Calculated properties

1. WS2 with Ta impurities at 10^20.65 cm⁻³, grown at 1100 °C under conditions corresponding to 0.8 on a scale from anion-poor (0) to anion-rich (1): r2SCAN (remark: an upper limit) log₁₀ of the charge carried by compensating defects in e per cm³ 12
2. Ge, doped with 10^19.92 cm⁻³ Ga, grown at 700 °C: r2SCAN (remark: an upper limit) log₁₀ of the charge carried by compensating defects in e per cm³ 12